Simulation summary

Formula, Symmetry, Functional, Result
monoclinic HgV4O10, C2/m, r2SCAN+U, elastic stiffness constant C44 45.0 GPa; elastic stiffness constant C55 31.1 GPa; elastic stiffness constant C66 27.0 GPa; elastic stiffness constant C15 7.6 GPa; elastic stiffness constant C25 22.7 GPa; elastic stiffness constant C35 33.7 GPa
orthorhombic SrPdGa2Si, Imm2, DFT (r2SCAN), elastic stiffness constant C44 41.4 GPa; elastic stiffness constant C55 38.5 GPa; elastic stiffness constant C66 31.8 GPa
tetragonal Sr2Sn2AsP, P4mm, r2SCAN+rVV10, elastic stiffness constant C11 73.6 GPa; elastic stiffness constant C12 49.9 GPa; elastic stiffness constant C13 10.9 GPa; elastic stiffness constant C33 117 GPa; elastic stiffness constant C44 18.7 GPa; elastic stiffness constant C66 47.4 GPa
triclinic Co9FeO20, P-1, r2SCAN+U+rVV10, elastic stiffness constant C44 10.9 GPa; elastic stiffness constant C55 11.7 GPa; elastic stiffness constant C66 124 GPa; elastic stiffness constant C14 0.0 GPa; elastic stiffness constant C15 -5.7 GPa; elastic stiffness constant C16 -2.0 GPa
cubic La5Ru3Ge2, I2_13, DFT (r2SCAN), elastic stiffness constant C11 122 GPa; elastic stiffness constant C12 57.5 GPa; elastic stiffness constant C44 20.0 GPa
triclinic C4H8N10O2, P-1, r2SCAN+rVV10, elastic stiffness constant C24 -7.4 GPa; elastic stiffness constant C25 -8.3 GPa; elastic stiffness constant C26 16.1 GPa; elastic stiffness constant C34 -13.7 GPa; elastic stiffness constant C35 -32.3 GPa; elastic stiffness constant C36 17.7 GPa
orthorhombic Ag2ZnGa, Imm2, DFT (r2SCAN), elastic stiffness constant C44 41.5 GPa; elastic stiffness constant C55 32.0 GPa; elastic stiffness constant C66 40.1 GPa
tetragonal Ti3FeCo2, P4/mmm, DFT (r2SCAN), elastic stiffness constant C11 272 GPa; elastic stiffness constant C12 85.6 GPa; elastic stiffness constant C13 87.2 GPa; elastic stiffness constant C33 281 GPa; elastic stiffness constant C44 84.4 GPa; elastic stiffness constant C66 84.9 GPa
C2H16N4O18P2U2, P-1, r2SCAN+rVV10, elastic stiffness constant C11 115 GPa; elastic stiffness constant C12 17.8 GPa; elastic stiffness constant C13 17.1 GPa; elastic stiffness constant C22 36.7 GPa; elastic stiffness constant C23 17.1 GPa; elastic stiffness constant C33 38.6 GPa
CuInZrTe3, Cmcm, r2SCAN+rVV10, elastic stiffness constant C44 5.8 GPa; elastic stiffness constant C55 24.2 GPa; elastic stiffness constant C66 33.0 GPa
triclinic Ba2GaF8, P-1, DFT (r2SCAN), elastic stiffness constant C45 8.3 GPa; elastic stiffness constant C46 0.8 GPa; elastic stiffness constant C56 -9.0 GPa
tetragonal Pd3As, I-4, DFT (r2SCAN), elastic stiffness constant C11 179 GPa; elastic stiffness constant C12 157 GPa; elastic stiffness constant C13 148 GPa; elastic stiffness constant C33 211 GPa; elastic stiffness constant C44 31.4 GPa; elastic stiffness constant C66 36.8 GPa
monoclinic Zr2VN2, C2/m, DFT (r2SCAN), elastic stiffness constant C11 418 GPa; elastic stiffness constant C12 86.9 GPa; elastic stiffness constant C13 132 GPa; elastic stiffness constant C22 449 GPa; elastic stiffness constant C23 109 GPa; elastic stiffness constant C33 410 GPa
Ti2Se3S, P-3m1, r2SCAN+rVV10, elastic stiffness constant C11 124 GPa; elastic stiffness constant C12 27.8 GPa; elastic stiffness constant C13 12.0 GPa; elastic stiffness constant C33 38.8 GPa; elastic stiffness constant C44 13.1 GPa; elastic stiffness constant C14 -3.8 GPa
Sr2Pd2Cu, Immm, DFT (r2SCAN), elastic stiffness constant C11 107 GPa; elastic stiffness constant C12 57.4 GPa; elastic stiffness constant C13 32.2 GPa; elastic stiffness constant C22 94.9 GPa; elastic stiffness constant C23 33.1 GPa; elastic stiffness constant C33 96.6 GPa
rhombohedral Rh4Zn3In, R-3m, DFT (r2SCAN), elastic stiffness constant C11 309 GPa; elastic stiffness constant C12 135 GPa; elastic stiffness constant C13 121 GPa; elastic stiffness constant C33 315 GPa; elastic stiffness constant C44 69.6 GPa; elastic stiffness constant C14 -22.9 GPa